First-principles data

mBEEF gives Li5BrI4 (I4/mmm) (remark: doubtful) an effective mass of electrons of 0.70 m0.